When the unimolecular gas-phase decomposition of Si(SH)3 to Si(SH)2 + SH is calculated with r²SCAN-D4//ωB97X-D3(BJ) (remark: not checked against measurements), the bond dissociation energy (BDE) at 0 K is 2.13 eV.
We ran r²SCAN on r²SCAN+rVV10 geometries on a C atom (in C9H24HfN3; bonded to 3 H and N; one of 3 alike) of the adsorbed product of the step Hf(NEtMe)4 → Hf(NEtMe)3* + NEtMe* on bare Si(100) slab with p(2×2) dimer buckling (adsorbed at an areal density of 0.85/nm²) (remark: the product may have lower forms) and found that its C Bader charge (ground state) is 0.35 e, its q_Bader(C) with the core hole (hole charge included) is -0.81 e, its increase in the adsorbate's Bader electron population with the core hole (an overestimate of the charge transfer) is 0.21 and its range (max − min) of C 1s shifts over like atoms in the initial-state approximation is 0.14 eV.
We ran harmonic transition-state theory on rev-vdW-DF2 on *CHCHCHCHCC → *CCHCHCHCC + *H over Mo(111) (remark: this method missed its lab check on barriers) and found that its log10 of the forward rate constant in s⁻¹ at 200 °C is 12.5, its log10 of the forward rate constant in s⁻¹ at 300 °C is 12.5, its log10 of the forward rate constant in s⁻¹ at 400 °C is 12.6 and its log₁₀(k_−1/s⁻¹), reverse step, per site with θ = 1 for each reacting adsorbate, T = 300 °C is 6.4.
When the reaction C2H2* → 2 CH* on Rh(111) precovered with 4.0 N per nm² (1.01 nm² cell) is calculated with r²SCAN+rVV10//rev-vdW-DF2 (remark: the same calculation in rev-vdW-DF2 missed its lab check on clean surfaces' barriers; the saddle has no imaginary mode on a rigid slab; DFT didn't follow the whole path; the slab's lower magnetic state isn't used), the energy barrier for the surface reaction from the adsorbed initial state is 0.66 eV and the reverse activation energy relative to the separately adsorbed products is 0.86 eV.
When gaseous Si(SH)3 (name: tris(sulfanyl)silicon) is calculated with ωB97M-V//ωB97X-D3(BJ) (remark: not checked against measurements), the vertical IE is 7.66 eV, the adiabatic ionization energy is 6.59 eV, the vertical electron affinity is 1.47 eV, the electron affinity (adiabatic) is 2.36 eV and the first VDE of the corresponding monoanion is 3.16 eV.
When atomic oxygen adsorbed as a layer on Si-terminated tetragonal WSi2(112) (supercell area of 1.24 nm²) is calculated with RPBE//rev-vdW-DF2 (remark: not checked against measurements; lies above a mixture of thinner and denser layers in rev-vdW-DF2), the E_f per adsorbate at 2.4 nm⁻² (average, referenced to O2(g)) is -3.01 eV and the E_f per adsorbate at 4.8 nm⁻² (average, referenced to O2(g)) is -3.10 eV.
When the reaction CH4* → CH3* + H* on Si-terminated NiSi2(111) is calculated with r²SCAN+rVV10//rev-vdW-DF2 (remark: the same calculation in rev-vdW-DF2 missed its lab check), the energy barrier for the surface reaction from the adsorbed initial state is 1.58 eV and the transition-state energy referenced to the vapor-phase reactant is 1.46 eV.
We ran RPBE on diffusion of nickel atoms through the body-centred cubic tungsten lattice (remark: the same calculation in r2SCAN missed its lab check) and found that its energy of substitutional Ni relative to the lowest-energy Ni configuration there is 0.00 eV, its energy difference between the substitutional Ni–vacancy pair on W sites and the most stable state of Ni there is 2.97 eV and its excess energy of interstitial or interstitialcy Ni over the most favorable Ni state there is 5.55 eV.
We ran LDA on polar orthorhombic (Pca21) ZrO2 with Al on 3.12% of the cation sites, Ga on 3.12% of the cation sites and compensating vacancies on 1.56% of the O sites (stress-free, one quasi-random Zr30AlGaO63 cell, lowest unconstrained path found for polarization reversal in 32 formula units) (remark: not checked against measurements) and found that its polarization switching barrier is 27.3 meV per formula unit.
When HO2 on unpassivated, bare Cu(111) (coverage 1.14 per nm², reacted: split into OH (on Cu) and O (on Cu), 1 O-O bond opened) is calculated with RPBE (remark: the same calculation in r2SCAN+rVV10 missed its lab check; other products may be lower), the adsorption energy with surface reaction, referenced to the gas-phase molecule (exothermic negative) is -3.52 eV.
When an O atom (neighbours Ga at 1.88 Å (which has 4 O), In at 2.09 Å (5 O), In at 2.18 Å (6 O)) in non-crystalline In–Ga–Zn oxide with [In]:[Ga]:[Zn] = 2:2:1 (non-defective cell, melt-quench realization 1) is calculated with r²SCAN ΔSCF (remark: not checked against measurements; a learned potential made the glass), the oxygen 1s core-level binding energy minus its mean value in the film without defects is 0.20 eV.
When C2H4 adsorbate on a clean NiAl(110) substrate (coverage 1.08 × 10¹⁴ cm⁻², molecular state) is calculated with RPBE (remark: the same calculation in r2SCAN+rVV10 missed its lab check), the adsorption energy (negative if bound) is 0.06 eV.
We ran transition-state theory on r²SCAN+rVV10 on the reaction Si-CH3 + NH3 → Si-NH2 + CH4 of one molecule with one Si-CH3 bond in methyl-terminated OSG (SiCOH) with Me/Si ≈ 0.33 (Si30C10O55H30 cell) (for one representative 1.83 Å Si–C bond, attacked Si coordinated by 3 O and 1 C, leaving C by 3 H and 1 Si, at 108°, 112° and 113° to the breaking bond) (remark: not checked against measurements; the glass is a bond-switching model; may be several orders of magnitude too high; no tunnelling or back reaction) and found that its common logarithm of the rate constant in s⁻¹ at T = 25 °C, given a molecule neighboring the bond is -25.2 and its log10 of the reaction rate per bond in s⁻¹ at 25 °C, in equilibrium with the gas at 1 bar is -28.1.
When F on O's site next to In on Hf's site in monoclinic HfO2 (P21/c) (charge 0, on the O site with 3 Hf at 2.04 to 2.14 Å) is calculated with r²SCAN (remark: such values missed their lab check), the initial-state O 1s core-level binding energy shift relative to the pristine crystal for an atom 4.8 Å from the defect center is 0.24 eV.
When perovskite-type SrTiO3 (commensurately strained (111) thin film on SrRuO3, film space group Cc) is calculated with r²SCAN+rVV10 (remark: not checked against measurements), the average bond length at the Sr sites is 2.745 Å, the shortest Sr bond length is 2.648 Å, the ECoN(Sr) is 11.6, the greatest distance of any Sr atom from its ideal site is 0.05 Å, the average bond length at the Ti sites is 1.951 Å and the shortest Ti bond length is 1.915 Å.
We ran r²SCAN on sulfur segregated at the Cu(111)∥Al-terminated wz-AlN(0001) coincidence interface (site of lowest segregation energy, one solute atom per 0.72 nm², near-coincidence match of 13:9 surface cells, in-plane rotation 13.9°, misfit accommodated by straining AlN -2.2% and -2.2%) (remark: an idealized interface, with no sites tried inside the AlN) and found that its shortest S-Al distance from the solute is 2.32 Å, its shortest S-Cu distance from the solute is 2.53 Å, its Bader partial charge of the S impurity atom is -1.06 e and its atomic volume of the S solute (Voronoi) is 13.5 Å³.